First-principles data

Q: What does r²SCAN give for U3Fe2C5 (space group I4/mmm)?
A: The volume is 12.4 Å³ per atom.